First-principles data

With EAM (force field), we obtain for CoNiAl2 in P4/mmm a volume of 11.6 Å3/atom.